Calculated properties

| compound | space group | system | theory | result |
|---|---|---|---|---|
| C6H8B2Te4 | P-1 | - | rVV10 | enthalpy of formation 0.09 eV per atom |
| trigonal InSiO3 | No. 162 | -2% uniaxial strain along [1-100] | r²SCAN | CBM effective mass 0.35 mₑ |
| tetragonal Ba4SbTe2Br | No. 139 | - | GGA-PBEsol | Voigt–Reuss–Hill shear modulus 16.34 GPa; aggregate Young's modulus Y (VRH) 41.27 GPa; C11 75.78 GPa; C12 7.97 GPa; C13 8.10 GPa |
| Li2MgSiS4 | I-4 | -2% biaxial strain in the (001) plane | r²SCAN | total energy per atom referenced to zero strain 2.282 meV/atom; mean biaxial stress (tension positive) -0.908 GPa |